We ran PBEsol on a neutral vanadium-on-Ru antisite in tetragonal vanadium ruthenium germanide VRu<sub>4</sub>Ge<sub>3</sub> (space group I4/mmm) (cell size N<sub>atoms</sub> = 32) and found that its N(E) within ~0.4 eV of E<sub>F</sub> is 0.518 states/eV per atom, its spin polarization near the Fermi level is 20.43 %, its total spin moment per cell is 0.852 μB and its maximum atom-resolved spin moment is 0.488 μB.
When substitutional Tl on the Al site (Tl<sub>Al</sub>) in hexagonal TiNi<sub>2</sub>Al intermetallic (space group P6<sub>3</sub>/mmc) (1 of 8 replaced) is calculated with LDA, the N(E) within ~0.4 eV of E<sub>F</sub> is 0.706 states/eV per atom.
When substitutional Sn on the vanadium site (Sn<sub>V</sub>) in tetragonal TiVMo<sub>6</sub> intermetallic (space group P4/mmm) (1 of 4 replaced) is calculated with r²SCAN+D3(BJ)-ATM, the N(E) within ~0.4 eV of E<sub>F</sub> is 0.690 states/eV per atom.
We ran LDA on a neutral Mn-on-Ir antisite (Mn<sub>Ir</sub>) in orthorhombic VMnIrNi intermetallic (space group Pmmm) (cell size N<sub>atoms</sub> = 32) and found that its N(E) within ~0.4 eV of E<sub>F</sub> is 0.854 states/eV per atom, its spin polarization near the Fermi level is -1.77 %, its total spin moment per cell is 7.128 μB and its maximum atom-resolved spin moment is 1.362 μB.
When substitutional Au on the Cu site (Au<sub>Cu</sub>) (next to 8 Cu) in D03 Cu<sub>3</sub>Al (1 of 24 replaced) is calculated with r²SCAN+SOC, the N(E) within ~0.4 eV of E<sub>F</sub> is 0.264 states/eV per atom.
When trigonal tantalum platinum selenide TaPt<sub>3</sub>Se<sub>8</sub> (space group P-3m1) is calculated with r²SCAN+D3(BJ)-ATM, the N(E) within ~0.4 eV of E<sub>F</sub> is 0.207 states/eV per atom.
When a neutral Sn-on-Au antisite (Sn<sub>Au</sub>) in cubic CuAuSn intermetallic (space group F-43m) (cell size N<sub>atoms</sub> = 24) is calculated with HSE06, the N(E) within ~0.4 eV of E<sub>F</sub> is 0.313 states/eV per atom.
When Se substituting for O (site 3 of 3) in CaNb3O6 (space group Immm) (1 in 24) is calculated with mBEEF, the N(E) within ~0.4 eV of E<sub>F</sub> is 0.270 states/eV per atom.
We ran optB88-vdW on substitutional Na on the Zr site (Na<sub>Zr</sub>) (next to 4 Nb, 4 Zn and 6 Zr) in tetragonal Zr<sub>4</sub>NbZn<sub>3</sub> intermetallic (space group P4/mmm) (25% Na doping) and found that its N(E) within ~0.4 eV of E<sub>F</sub> is 0.881 states/eV per atom.
We ran HSE06 on a neutral vacant Cu site (Vac<sub>Cu</sub>) in triclinic TiCuAl<sub>2</sub> intermetallic (space group P1) (cell size N<sub>atoms</sub> = 36) and found that its N(E) within ~0.4 eV of E<sub>F</sub> is 0.516 states/eV per atom.
We ran HSE06 on a neutral H interstitial in Sr2Zn4GeSi3 (space group P-4m2) (30-atom cell) and found that its N(E) within ~0.4 eV of E<sub>F</sub> is 0.146 states/eV per atom.
We ran r²SCAN on PdSbF6 (space group Fm-3m) and found that its N(E) within ~0.4 eV of E<sub>F</sub> is 0.482 states/eV per atom.